First-principles data

Crystal; Space group; Case; Functional; Remark; Result
Ag₅Au₅Zn₂(311) surface; C2/m, monoclinic; -; RPBE; on (311), next to Au and Zn; "activation barrier Ea for O₂(ads) dissociation calculated with the RPBE functional 0.33 eV; O₂ dissociation TS energy (RPBE) 0.023 eV"
Cu₂AuInBi₂; Cmcm, orthorhombic; -; r2SCAN+rVV10; -; "crystallographic density Dx 10.98 g/cm3; formation energy with respect to competing phases 127 meV/atom; cohesive energy of the solid 3.26 eV per atom; N(EF) 0.27 per eV per atom"
Ge2Se3; R-3m; -; optB86b-vdW; -; cell volume per atom 22.2 Å^3/atom
Ba₇W₁₆O₄₈Te; P1, triclinic; -; r2SCAN+U; -; bulk modulus K 91 GPa
TiRhAl₅; P4/mmm, tetragonal; -; r2SCAN; -; E_form -0.61 eV per atom
YBiSe3; R3m; -; HSE06+D3; -; magnetic moment 0.00 μ_B/atom
ordered In₀.₂₅Ga₀.₇₅Se(112̄0) surface; P6₃mc, hexagonal; -; r2SCAN+rVV10; -; specific surface energy 0.78 J/m2
Co₂BeB₂; P4/mbm, tetragonal; -; r2SCAN; -; "modulus of elasticity in shear 141 GPa; Young's modulus (Y) 359 GPa"
PtS (platinous sulfide); P4₂/m, tetragonal; -; r2SCAN+rVV10; -; magnetic moment 0.00 μ_B/atom
LaPdSb2; P4/nmm; compare: mixture; RPBE against the same mixture relaxed again; -; RPBE energy relative to the mixture of competing phases -3 meV/atom
Ti₅Ru₆Al(121) surface; Immm, orthorhombic; -; r2SCAN; -; E_vac − EF 3.99 eV
Gd₂ZrO₅; Cmcm, orthorhombic; -; HSE06; -; cell volume per atom 16.1 Å^3/atom